{"compound": "ordered MgSn0.5Si0.5N2", "space_group": "#6", "method": "PBEsol", "energy of mixing from MgSiN2 and MgSnN2 in the P3m1 structure [meV/atom]": -5.863}
{"compound": "Mg4Sn3SiN8", "space_group": "P3m1", "method": "PBE", "remark": "doubtful: it includes the strain energy of another functional's geometry", "energy of mixing from MgSiN2 and MgSnN2 in the P3m1 structure [meV/atom]": -5.407}